DFT results

La4Gd4Cu4ZrTiO20 [P-1] / r2SCAN+U / net magnetization: 0.00 μ_B/atom
ZnBeVBO$_6$ [C2] / DFT-r2SCAN / net magnetization: 0.00 μ_B/atom
NaAgAl$_2$O$_4$ [P2$_1$] / r2SCAN+rVV10 / net magnetization: 0.00 μ_B/atom
BiFeO$_3$ [Cc] / DFT-HSE06 / net magnetization: 0.00 μ_B/atom [measured: BiFeO3 (perovskite): saturation moment per atom 0.01 μB (in a saturating field, 5 K, weak ferromagnetism of canted antiferromagnet, epitaxial film, SQUID magnetometry)]